DFT results

K2CdPbO4 [P2/m], neutral K vacancy (site 2 of 2), 32-atom cell / r2SCAN / mean radial displacement of the defect's first coordination shell (positive outward) 0.060 Å / largest atomic shift in the host crystal 0.142 Å
ScZnSn [Pnma], neutral Zn vacancy, 24-atom cell / r2SCAN / mean radial displacement of the defect's first coordination shell (positive outward) -0.036 Å / largest atomic shift in the host crystal 0.214 Å
TaNb15 [Cmmm], neutral Nb vacancy (site 5 of 7), 32-atom cell / r2SCAN / mean radial displacement of the defect's first coordination shell (positive outward) -0.072 Å / largest atomic shift in the host crystal 0.084 Å
Sc4PdAg3 [P4/mmm, No. 123], Ag_Sc (q = 0) defect (8-fold site), 32 atoms per supercell / r2SCAN / mean radial displacement of the defect's first coordination shell (positive outward) 0.008 Å / largest atomic shift in the host crystal 0.078 Å